Computed values

HSE06@PBE gives an orthorhombic zinc germanium nitride(010) slab (6.5 Å thin film) an ionization potential (IP) of 6.89 eV.
DFT-PBEsol predicts that a (11-20) film of ScInN2 (about 8 Å thick ({110} on the underlying cubic axes)) has an ionization potential (IP) of 3.99 eV.
DFT-PBEsol gives a HgZnSSe(11-20) slab (space group P3m1) (8.1 Å thin film) an ionization potential (IP) of 5.82 eV.
PBE+rVV10L predicts that a nanosheet of As2Se3 (arsenic triselenide) (space group C2/m) (layer number N = 1) has an ionization potential (IP) of 5.16 eV.
HSE06@PBE gives the (11-20) surface of MgGeN2 (space group P3m1) (4.8 Å film) an ionization potential (IP) of 6.09 eV.
DFT-HSE06 gives a nanosheet of ordered MoS1.5Se0.5 (remark: doubtful) an ionization potential (IP) of 5.97 eV.
PBE+D3(BJ) gives a nanosheet of ordered AlSe0.5S0.5 (space group R3m) (3-layer slab) (remark: doubtful) an ionization potential (IP) of 5.77 eV.
PBE+D3(BJ) predicts that a nanosheet of InS (indium monosulfide) (space group R3m) (layer number N = 1) has an ionization potential (IP) of 6.41 eV.
DFT (LDA) gives the (110) surface of rock-salt CaTe (space group Fm-3m) (15.6 Å film) an ionization potential (IP) of 4.17 eV.
DFT-PBE gives an ordered Ge0.5Si0.5O2(100) slab (space group P-42_1m) (6.5 Å thin film) an ionization potential (IP) of 8.44 eV.
r2SCAN+D3(BJ) gives a nanosheet of ordered In0.5Ga0.5Se (space group P3m1) (4-layer slab) (remark: doubtful) an ionization potential (IP) of 5.91 eV.
DFT-HSE06 gives a (010) slab of lanthanum yttrium scandium oxide LaYSc2O6 (space group Cm) (6.9 Å thin film) an ionization potential (IP) of 5.36 eV.
DFT-r2SCAN predicts that a rutile tin dioxide(100) slab (4.8 Å thin film) has an ionization potential (IP) of 8.41 eV. As measured, SnO2 (P42/mnm) has an ionisation energy of 8.6 eV.
DFT-PBE predicts that the (010) surface of SnGeTe2 (space group Cm) (4.3 Å film) has an ionization potential (IP) of 4.48 eV.
DFT-PBE gives an ordered Hf0.5Ti0.5O2(001) slab (space group P2/c) (7.7 Å thin film) an ionization potential (IP) of 6.08 eV.
DFT (LDA) gives a nanosheet of Sn2GeSe6 (space group P-31m) (2-layer slab) an ionization potential (IP) of 6.01 eV.
DFT-PBEsol gives a nanosheet of ZrSeS (remark: doubtful) an ionization potential (IP) of 5.76 eV.
DFT-PBEsol gives the (11-20) surface of SrCaF4 (space group R-3m) (7.9 Å film) an ionization potential (IP) of 6.69 eV.
DFT-PBE gives the (11-20) surface of delafossite CuInO2 (space group R-3m) (5.0 Å film) an ionization potential (IP) of 4.67 eV.
DFT (LDA) predicts that a nanosheet of ordered In0.5Ga0.5Te (space group P6_3mc) (layer number N = 1) (remark: doubtful) has an ionization potential (IP) of 5.49 eV.
r2SCAN+rVV10 predicts that a nanosheet of HfTiS2Se2 (space group P2/m) (3-layer slab) has an ionization potential (IP) of 5.88 eV.
MS2 predicts that an ordered GaP0.5As0.5(100) slab (space group Pmn2_1) (5.9 Å thin film) has an ionization potential (IP) of 5.68 eV.
DFT-HSE06 gives a nanosheet of zirconium titanium tin sulfide ZrTiSn2S8 an ionization potential (IP) of 7.12 eV.
DFT-PBEsol gives an In4AlN2Sb3(11-20) slab (space group R3m) (4.1 Å thin film) an ionization potential (IP) of 4.98 eV.